DFT results

P4/mmm TiAl(001) on Fm-3m ThGe(100) by r²SCAN+rVV10 -> work of separation 2.88 J m-2, shortest interatomic distance across the interface 2.62 Å, ΔΦ (TiAl relative to ThGe) 0.76 eV
ScAlN$_{2}$(010) [wurtzite (10-10)]/KI(100) heterojunction by r²SCAN+rVV10 with HSE06 band edges -> band offset VBM(ScAlN$_{2}$) − VBM(KI) 1.79 eV, band offset CBM(ScAlN$_{2}$) − CBM(KI) 1.29 eV
amorphous Si0.8Nb0.2O2.1 on 4H-SiC by r²SCAN with hybrid band edges (remark: a learned potential made the glass) -> hole injection barrier 3.111 eV
SiTe$_{2}$(10-10)/ZnSiAs$_{2}$(110) interface by r²SCAN+rVV10 (remark: this method failed a lab check: work of separation) -> work of separation 0.53 J m-2
BaSiO$_{3}$(001)/monoclinic Ga$_{2}$O$_{3}$(100) heterojunction by r²SCAN+rVV10 with HSE06 band edges -> band offset VBM(BaSiO$_{3}$) − VBM(Ga$_{2}$O$_{3}$) -0.19 eV, band offset CBM(BaSiO$_{3}$) − CBM(Ga$_{2}$O$_{3}$) 2.11 eV
arsenene on SnSb2Te4 by r²SCAN+rVV10 with HSE06 band edges (remark: this method failed a lab check: barrier for holes) -> band offset VBM(SnSb$_{2}$Te$_{4}$) − VBM(arsenene) 0.673 eV
GaN–a-La$_{0.6}$Ga$_{0.4}$O$_{1.5}$ interface by r²SCAN with hybrid band edges (remark: a learned potential made the glass; this method failed a lab check: barrier for electrons) -> electron injection barrier 1.416 eV
GaN–a-Mg$_{0.5}$Si$_{0.5}$O$_{1.09}$N$_{0.27}$ interface by r²SCAN with hybrid band edges (remark: a learned potential made the glass) -> hole injection barrier 0.343 eV
ScCu on BP(001) by r²SCAN with HSE06 band edges (remark: this method failed its lab check) -> electron Schottky barrier 0.76 eV, hole Schottky barrier 1.19 eV
crystalline HfAlC$_{2}$/a-ZrO$_{2}$ by r2SCAN (remark: a learned potential made the glass) -> work function of the separated electrode 4.247 eV, unrelaxed W$_{sep}$ 4.057 J m-2
Ga in place of Si at the interface of NiSi2(110) on Si(110), 1.59×10¹⁴ per cm² by r2SCAN (remark: an idealized interface; this method failed its lab check) -> energy of the substitutional solute deep inside the Si region, relative to the primary interface site 0.99 eV, substitutional impurity energy in the fifth atomic plane of silicon, referenced to the principal interfacial site 0.87 eV, energy difference ΔE (substitutional site in the 3rd Si atomic plane minus main interfacial site) 0.69 eV, E(Si site, 1st atomic layer of Si) − E(main interface site) 0.14 eV, energy of the Si-site substitutional defect in the first atomic layer on the NiSi$_{2}$ side, relative to the primary interface site 0.00 eV, energy for Si-site substitution in the second NiSi$_{2}$ atomic layer with respect to the main interfacial site 0.04 eV
Pmc21 AlGaN2(010) [wurtzite (10-10)] on Pn-3m Cu2O(111) by r²SCAN+rVV10 -> work of separation 2.38 J m-2, shortest interatomic distance across the interface 1.89 Å, interface dipole barrier 0.03 eV